DFT results

## TiCl4 adsorbed on Ge(100)-(2×1), with one SH and one H on each dimer, and every SH on the same side of the row, coverage 0.78 per nm², intact
r²SCAN+rVV10 results
shortest bond from adsorbate Ti to surface S: 2.73 Å
largest change in Ti-Cl bond length on adsorption: 0.060 Å